First-principles data

cubic cobalt silicide (CoSi<sub>2</sub>) in No. 225, randomly distributed B_Si substitutional defects, 12.1 defects per 100 lattice sites, i.e. 18% of the Si sublattice | PBEsol (remark: many defects may have changed form on relaxing) | crystallographic density D<sub>x</sub>: 5.19 g/cm³ | volume dilatation referred to a perfect lattice of as many sites (uncertain by no less than 0.5 percentage points): -7.2 %
aqueous conversion of [Zn(HO2)3(H2O)2]⁻ (trigonal bipyramidal, singlet, ligand bound by 3 O, protonated at O ×3) to [Zn(HO2)2(H2O2)(OH)]⁻ (tetrahedral, singlet, ligand bound by 2 O and 1 OH, protonated at O ×3 and coordinated O), balanced by liquid water; ligand, in any protonation state: peroxide | LC-ωPBE-D3(BJ)/SMD//B3LYP-D4 with no outer waters (remark: not checked against measurements) | change in standard Gibbs free energy at 25 °C: -12.9 kJ/mol
gaseous LiI⁺, doublet, cation of: lithium iodide | ωB97X-D3(BJ) | Li–I interatomic distance: 2.642 Å
amorphous In-Ga mixed oxide with a molar In-to-Ga ratio of 3:1, O atom (bonded to 4 In; 3.38 Å from the defect) at interstitial H (charge -1; as H on metal; nearest metals In at 1.8 Å, In at 2.2 Å, In at 2.5 Å, In at 3.0 Å and In at 3.1 Å) | HSE06 on r²SCAN geometries (remark: such values missed their lab check; a learned potential made the glass; usually not the lowest form at this charge) | ¹⁷O quadrupole coupling constant (C_Q): 3.20 MHz
the gas-phase dissociative electron attachment e⁻ + AlCl2(AsH3) → AlCl2⁻ + AsH3 | CCSD(T)//ωB97X-D3(BJ) (remark: not checked against measurements) | 0 K thermochemical limit for the reaction: -1.96 eV
otherwise H-passivated (110) surface of Si, band of the symmetric Si-Cl stretch of Cl bonded to Si (one mode per cell) at the reacting site after the step SiH2Cl2(g) → SiHCl2* + H* (at two bonded surface atoms (bare Ge and bare Ge)), in-plane cell area of 1.3 nm² | r²SCAN+rVV10 (remark: the product may have lower forms) | mean bond distance of the stretching bonds: 2.055 Å | bond-parallel Cartesian force constant k<sub>∥</sub> between the two bonded atoms: 14.4 eV/Å² | band composition (share of the assigned motion): 75 %
tetragonal molybdenum silicide (MoSi<sub>2</sub>) in No. 139, W interstitial migration | RPBE on r²SCAN geometries (remark: not checked against measurements; may not be converged with the cell's size) | dissolution energy of W at the rate-limiting saddle point (reference: bulk tungsten): 8.85 eV
an O vacancy near the interface of amorphous HfO2 on amorphous InGa3Zn2O8, 0.9 Å into the amorphous HfO2 from interface 2, at a site bonded to 2 Hf + 1 Zn, Fermi level at the VBM of amorphous InGa3Zn2O8, against O2 molecules | HISS (remark: one site in one model; not checked against measurements) | E^f (q = +1): 1.50 eV